| Formula | Symmetry | System | observed | Theory | Photon energy at which absorption reaches 1 per μm [eV] | Long-wave refractive index by independent particles |
|---|---|---|---|---|---|---|
| wurtzite zinc oxide | P63mc | gap: 4.59, wavelength: 222 | refractive index = 1.99 (powder, at 589 nm, average index) | Independent particles on r²SCAN's bands | 4.59 | 1.80 |